First-principles data

Within PET-OMat-S (machine-learned potential), NbSbZr2 in P4/mmm is found to have a volume per atom of 21 Å3/atom.